DFT results

HSE06+D3(BJ) gives sulfur-site bromine (3-fold site) in orthorhombic Sb₂S₃ (on 1 of 24 sublattice sites) (remark: doubtful: it includes the strain energy of another functional's geometry) a substitution energy of 0.51 eV.
MACE-MPA-0 (machine-learned potential) gives arsenic-site selenium in Sc₃AsTe₃ [P2₁/m, no. 11] (on 1 of 4 sublattice sites) a substitution energy of -0.79 eV.
r2SCAN+SOC predicts that antimony-site tin in Ga₂Hf₅Sb [Fmmm, no. 69] (on 1 of 4 sublattice sites) (remark: doubtful: it includes the strain energy of another functional's geometry) has a substitution energy of 0.57 eV.
r²SCAN gives Sr substituting for Eu in EuIrAl4Si2 [P4/mmm] (1 in 4) a substitution energy of 0.46 eV.
r²SCAN predicts that titanium-site molybdenum (site 1 of 7) in WTi₇C₆N₂ [Pm, no. 6] (on 1 of 14 sublattice sites) has a substitution energy of 2.09 eV.
HSE06 gives Pb substituting for Sc (site 3 of 4) in Sc4GaAl2N7 [Cm] (1 in 12) (remark: doubtful: it includes the strain energy of another functional's geometry) a substitution energy of 8.82 eV.
r2SCAN-L gives iridium-site silver (11-fold site) in Ir₃Ta₂Mg₂ [R3̄m, no. 166] (on 1 of 12 sublattice sites) (remark: doubtful: it includes the strain energy of another functional's geometry) a substitution energy of 2.73 eV.
LAK predicts that indium-site cadmium in Ga₃InP₃Sb [Pm, no. 6] (on 1 of 4 sublattice sites) (remark: doubtful: it includes the strain energy of another functional's geometry) has a substitution energy of 0.88 eV.
PBEsol gives indium-site gallium (site 4 of 4) in AlIn₄AsSb₄ [P1, no. 1] (on 1 of 12 sublattice sites) a substitution energy of -0.09 eV.
PBEsol gives yttrium-site lutetium in In₈CoY₂ [Cmmm, no. 65] (on 1 of 6 sublattice sites) a substitution energy of 0.45 eV.
r²SCAN predicts that Zn substituting for Ga (14-fold site) in Ir3PtGa4 [P4/mmm] (1 in 16) has a substitution energy of 0.12 eV.
PET-OMAD-S (machine-learned potential) gives antimony-site tellurium (site 2 of 2) in ScY₅Sb₆ [C2/m, no. 12] (on 1 of 18 sublattice sites) a substitution energy of -0.81 eV.
PBEsol gives indium-site phosphorus in InAgSe₂ [R3̄m, no. 166] (on 1 of 7 sublattice sites) (remark: doubtful: this method may have relaxed the cell to another structure than the given one) a substitution energy of 1.29 eV.
MACE-MPA-0 (machine-learned potential) predicts that gallium-site tin in AlGa₂InSb₄ [P4̄2m, no. 111] (on 1 of 8 sublattice sites) has a substitution energy of 0.52 eV.
rMS-RPBEl predicts that a substitutional titanium atom in Zr [Fm3̄m, no. 225] (on 1 of 27 sublattice sites) (remark: doubtful: it includes the strain energy of another functional's geometry) has a substitution energy of 0.23 eV.
PBEsol predicts that carbon-site nitrogen (next to 3 Mo and 1 Ta) in MoTaSiC₃ [P3m1, no. 156] (on 1 of 12 sublattice sites) has a substitution energy of -1.83 eV.
PET-OMAD-S (machine-learned potential) predicts that Zn substituting for Sn in ScPt2Sn [P63/mmc] (1 in 8) has a substitution energy of 0.40 eV.
rVV10 gives sulfur-site phosphorus (site 1 of 4) in Nb₂ZrHfS₈ [C2/m, no. 12] (on 1 of 16 sublattice sites) (remark: doubtful) a substitution energy of 1.47 eV.
r²SCAN predicts that Y substituting for Ta in Ta3Sn [Pm-3n] (1 in 24) has a substitution energy of 1.14 eV.
HSE06 predicts that tin-site magnesium in SnCu₂Te₃ [Cm, no. 8] (on 1 of 5 sublattice sites) (remark: doubtful: it includes the strain energy of another functional's geometry) has a substitution energy of -0.67 eV.
PBEsol gives Hf substituting for Zr in Zr6PtPd [Pm-3] (1 in 24) a substitution energy of 0.06 eV.
MACE-MPA-0 (machine-learned potential) predicts that Al substituting for Ga (site 4 of 5) in In3Ga5P7As [Pmm2] (1 in 10) has a substitution energy of -0.36 eV.
PET-OMat-S (machine-learned potential) predicts that carbon-site silicon (next to 3 Mo and 3 Ti) in Mo₃TiC₂N₂ [P3m1, no. 156] (on 1 of 8 sublattice sites) has a substitution energy of 2.34 eV.
PET-OMat-S (machine-learned potential) gives yttrium-site zirconium (16-fold site) in Zn₂Cu₇Y₃ [C2/m, no. 12] (on 1 of 9 sublattice sites) a substitution energy of 0.45 eV.
MACE-MPA-0 (machine-learned potential) predicts that germanium-site copper in GeSb₂Te₄ [R3m, no. 160] (on 1 of 4 sublattice sites) (remark: doubtful: it includes the strain energy of another functional's geometry) has a substitution energy of 0.50 eV.
PBEsol gives gallium-site aluminum in Ga₂Ni₄La₃ [C2/m, no. 12] (on 1 of 6 sublattice sites) a substitution energy of 0.16 eV.
r2SCAN+rVV10 gives tin-site aluminum in SnGa₃Co₄ [R3̄m, no. 166] (on 1 of 4 sublattice sites) (remark: doubtful) a substitution energy of -1.52 eV.
PET-OMat-S (machine-learned potential) gives Ga substituting for Al in Rh2CuAl [P4/mmm] (1 in 8) a substitution energy of 0.72 eV.
HSE06 predicts that barium-site sodium in TaBiBa₂O₆ [R3̄, no. 148] (on 1 of 6 sublattice sites) (remark: doubtful: it includes the strain energy of another functional's geometry) has a substitution energy of 4.06 eV.
HSE06 gives germanium-site arsenic (site 2 of 7) in SnGe₁₁ [R3, no. 146] (on 1 of 44 sublattice sites) a substitution energy of 0.63 eV.
r²SCAN gives strontium-site potassium in WSrO₄ [C2/c, no. 15] (on 1 of 4 sublattice sites) a substitution energy of 5.93 eV.
MACE-MPA-0 (machine-learned potential) gives cadmium-site bismuth in CdMgRb₂F₆ [P4/mmm, no. 123] (on 1 of 4 sublattice sites) a substitution energy of 0.36 eV.